Simulation summary

According to r2SCAN+rVV10, a TiMo4(0001) slab [No. 166] (t_film = 13.6 Å) has an E_surf of 3.31 J m-2.
At the PET-OMAD-S (machine-learned potential) level, an Au5Cu6Zn(0 0 1) slab [No. 71] (t_film = 17.7 Å) shows an E_surf of 1.35 J m-2.
At the optB88-vdW level, a Hf2AlB6(10-10) slab [No. 191] (t_film = 18.5 Å) (remark: doubtful: it includes the strain energy of another functional's geometry) shows an E_surf of 3.39 J m-2.
At the HSE06 level, the (110) surface of Ca4ZnO5 [I4] (10.4 Å film) shows an E_surf of 1.21 J m-2.